DFT results

According to rev-vdW-DF2//r2SCAN+rVV10, the reaction F* + Hf(MeCp)2Me(OMe) → OMe* + Hf(MeCp)2MeF (Hf(MeCp)2Me(OMe) = methoxo(methyl)bis(methylcyclopentadienyl)hafnium) on non-crystalline HfO2 with an areal fluorine density of 6.7 atoms nm⁻² (1.19 nm² supercell) (remark: r2SCAN+rVV10 missed its lab check on barriers; one patch of a glass that a learned potential made; the saddle may be that of another motion; the slab has a lower form) has an activation barrier from the adsorbed state of 0.78 eV and an apparent barrier (transition state vs. separated reactants) of -0.80 eV.
According to r2SCAN+rVV10, the reaction [C7H8N]* + MoO2Cl2 → Cl* + [C7H8N]MoO2Cl at a full inhibitor layer of p-toluidine (bound by toluidine → C7H8N* + ½ H2; 5.6 per nm²), less one molecule per cell, on TiN(100) (clean surface) (1.78 nm² supercell) (remark: not checked against measurements; from a constrained structure, not a true saddle; the top may be a constrained point on the way into the layer) has an apparent barrier (transition state vs. separated reactants) of 1.36 eV.